DFT results

Calculations on H4Lu2NSc2 [P-3m1, no. 164] with GGA-PBE yield a formation energy from the elements of -0.82 eV/atom.
With r²SCAN, we obtain for Al2Hg2Sr [I4/mmm, no. 139] a formation energy from the elements of -0.36 eV/atom.
Calculations on Cl3K2Tl [Cmmm, no. 65] with r²SCAN yield a formation energy from the elements of -1.84 eV/atom.
Experiment gives LiAlO2 (P41212) a formation enthalpy of -1188.7 kJ/mol (γ, 298.15 K, solution calorimetry). With r2SCAN+rVV10, we obtain for γ-lithium metaaluminate a formation energy from the elements of -2.98 eV/atom.
Calculations on NaCd3SbO6 [R-3c] with r²SCAN yield a formation energy from the elements of -1.42 eV/atom.
Calculations on RbSe [P-62m, no. 189] with r2SCAN+rVV10 yield a formation energy from the elements of -1.10 eV/atom.
Calculations on BeOs2Pt [F-43m, no. 216] with r²SCAN yield a formation energy from the elements of 0.39 eV/atom.
Calculations on CdLaLiSb2 [Cmc21, no. 36] with r2SCAN+rVV10 yield a formation energy from the elements of -0.84 eV/atom.
Calculations on AlHfF7 [Cmme] with r²SCAN yield a formation energy from the elements of -3.95 eV/atom.
Calculations on ordered LiBr1.5Cl0.5O2 [P1, no. 1] with r2SCAN+rVV10 yield a formation energy from the elements of -0.60 eV/atom.
With rev-vdW-DF2, we obtain for YPt2Te6 [P-3m1] a formation energy from the elements of -0.63 eV/atom.
With r²SCAN, we obtain for Cl6Cu2HoLi [Pmn21, no. 31] a formation energy from the elements of -1.67 eV/atom.
Calculations on rhenium ditelluride [P21/c, no. 14] with r2SCAN+rVV10 yield a formation energy from the elements of -0.03 eV/atom.
With r2SCAN+rVV10, we obtain for Se4Y2Zn spinel a formation energy from the elements of -1.75 eV/atom.
Calculations on Sr2Mg(BO3)2 [C2/m] with r²SCAN yield a formation energy from the elements of -3.05 eV/atom.
Calculations on AlNaSi [P4/nmm, no. 129] with r2SCAN+rVV10 yield a formation energy from the elements of -0.14 eV/atom.